Calculated properties

crystal & space group & functional & remark & result & experiment \\
\hline
Fe (100) on BaHfN2 (001) & - & r2SCAN+rVV10 & this method failed a lab check: work of separation & W_sep 1.36 J/m² & - \\
hexagonal Co (10-10) on Co2MnGa (100) & - & r2SCAN+rVV10 & - & W_sep 4.53 J/m²; minimum atom–atom distance between film and substrate 2.17 Å; work function difference (Co minus Co2MnGa) 0.447 eV & - \\
YMg (111) on B6O (0001) & - & r2SCAN+rVV10 & this method failed a lab check: work of separation & W_sep 3.97 J/m² & - \\
Sn3Ca2O8 & No. 166 & HSE & - & calculated bandgap 4.17 eV & - \\
Ti (0001) contact on Ba5Ta4O15 (0001) & - & r2SCAN+rVV10 with HSE06 band edges & this method failed a lab check: a barrier's change between two metals on one substrate & Schottky barrier height for electrons 0.421 eV; Schottky barrier height for holes 3.93 eV & - \\
TiO2 (100) (P42/mnm)/TlF3 (010) heterostructure & - & r2SCAN+rVV10 with HSE06 band edges & - & VBM of TiO2 relative to TlF3 2.42 eV; CBM of TiO2 relative to TlF3 2.56 eV & - \\
SrNb2O6 (101) on MgF2 (101) & - & r2SCAN+rVV10 & - & W_sep 0.875 J/m²; minimum atom–atom distance between film and substrate 2.01 Å; interface dipole Δ -0.270 eV & - \\
P4/nmm NdOCl(001) on Fd-3m Ge(100) & - & r2SCAN+rVV10 with HSE06 band edges & 4f levels left out & VBM of NdOCl relative to Ge -2.42 eV; CBM of NdOCl relative to Ge 2.85 eV & - \\
R-3c IrF3(10-14) on Fd-3m Ge(110) & - & r2SCAN+rVV10 with HSE06 band edges & - & VBM of IrF3 relative to Ge -0.832 eV; CBM of IrF3 relative to Ge 1.73 eV & - \\
V3B4 (001) on CoSi2 (110) & - & r2SCAN+rVV10 & - & W_sep 4.48 J/m²; minimum atom–atom distance between film and substrate 2.35 Å; work function difference (V3B4 minus CoSi2) -0.886 eV & - \\
Nb5Te4 (100) on CoSi2 (110) & - & r2SCAN+rVV10 & - & W_sep 0.908 J/m²; minimum atom–atom distance between film and substrate 2.52 Å; work function difference (Nb5Te4 minus CoSi2) -0.922 eV & - \\
bilayer with HfSe2 on top of W0.25Mo0.75Te2 & - & HSE06 with r2SCAN's spin-orbit shift & - & calculated band gap of W0.25Mo0.75Te2 1.33 eV; calculated band gap of HfSe2 1.13 eV & - \\
chalcopyrite ZnSiAs2 & - & HSE & - & calculated bandgap 1.77 eV & band gap 1.74 eV (chalcopyrite, 298 K, pseudodirect) \\
Ge2Sb2Te5 (0001)/rhombohedral Al2O3 (0001) heterostructure & - & r2SCAN+rVV10 with HSE06 band edges & - & VBM of Ge2Sb2Te5 relative to Al2O3 2.40 eV; CBM of Ge2Sb2Te5 relative to Al2O3 -5.46 eV & - \\
MgBr2 (0001) on SrH2 (001) & - & r2SCAN+rVV10 & - & W_sep 0.275 J/m²; minimum atom–atom distance between film and substrate 3.25 Å; interface dipole Δ -0.246 eV & - \\
β-Ga2O3/β-Al1.5In0.5O3 on β-Ga2O3(001) & - & a dielectric-dependent hybrid + SOC & - & CBM of β-Al1.5In0.5O3 relative to β-Ga2O3 0.813 eV; calculated band gap of β-Ga2O3 5.04 eV; calculated band gap of β-Al1.5In0.5O3 6.11 eV & - \\